First-principles data

## triclinic Hf3ZrO8 (P-1, no. 2)
revPBE results
remark: doubtful
hole effective mass (harmonic mean over directions): 1.270 mₑ

## BiSbSeTe2, two-dimensional structure
PBE results
remark: doubtful
hole effective mass (harmonic mean over directions): 0.657 mₑ